Calculated properties

Task: estimate the PET-OMat-S (machine-learned potential) result for Na2Be3S4 (P-6m2).
Answer: elastic modulus C$_{44}$ 6.40 GPa and isotropic Poisson ratio (VRH) 0.282

Task: estimate the PBEsol result for a sheet of PtSe2 (on the lattice of ZrSe2).
Answer: calculated bandgap 1.32 eV

Q: What does LDA give for tetragonal Bi2TiAlO6 (bismuth titanium aluminum oxide) (No. 87) (at 6 GPa)?
A: The volume is 10.8 Å³ per atom.

Task: estimate the SevenNet-0 (machine-learned potential) result for KAlNb$_{2}$O$_{6}$ (I-42m).
Answer: enthalpy of formation -2.22 eV per atom

Task: estimate the PBEsol result for InGaZnO$_{4}$ (R3m) (-2% equibiaxial strain in (0001)).
Answer: E(ε) − E(0) 8.514 meV atom⁻¹ and mean in-plane normal stress in the tension-positive convention -6.050 GPa

Q: What does LDA give for a 2D form of BiSbSeTe$_{2}$ (remark: doubtful)?
A: The VBM depth below vacuum is 5.44 eV.

Task: estimate the PBEsol result for CaMg$_{2}$Sb$_{2}$ (P-3m1) (under uniaxial strain of +2.4% in the [1-100] direction).
Answer: conduction-band effective mass 0.29 m_0

Q: What does PBEsol give for PtNi$_{2}$ (I4/mmm)?
A: The D(E) averaged from about 0.2 eV below to about 0.2 eV above E$_{F}$ is 1.628 states/eV per atom, the avg. Fermi velocity v$_{F}$ is 2.811 10⁵ m/s, the spin polarization around the Fermi energy is -72.63 % and the highest spin moment of any atom is 0.770 μB.

Q: What does GW (G₀W₀@PBE) give for ZnO (strained +1.5% in shear between [11-20] and [0001])?
A: The calculated bandgap is 2.07 eV.
In the lab, unstrained ZnO (P63mc) shows a band gap of 3.2 eV (300 K).

Q: What does PET-OMAD-S (machine-learned potential) give for AlBN2 (P3m1) (-3% biaxial strain in the (0001) plane, other dimensions held) (remark: without LO-TO splitting)?
A: The maximum zone-center phonon frequency (no LO-TO splitting) is 1189 cm^-1.

Q: What does PBE+D3(BJ) give for Hf$_{2}$ZrS$_{6}$ (C2/m) (-0.5% equibiaxial strain in (001))?
A: The longest Hf bond length in the first coordination shell is 2.534 Å and the strain perpendicular to the (001) plane is 0.187 %.

Q: What does PBEsol give for ZnSiO3 (Cm) (+1% uniaxial strain along [001])?
A: The longest Si bond length in the first coordination shell is 1.870 Å and the mean strain normal to the load axis is -0.447 %.